Calculated properties

[vdW-DF2] Ti2Pt3Pd3 (P63/mmc), neutral Ti-on-Pd antisite, 48-atom cell, from the pure elements (remark: doubtful: it includes the strain energy of another functional's geometry): energy of formation = 0.16 eV
[r2SCAN+rVV10] monoclinic TaWMo2Se8 (Cm), neutral Se monovacancy (V_Se) (site 8 of 8), pure-element reservoirs, 24-atom supercell: energy of formation = 2.96 eV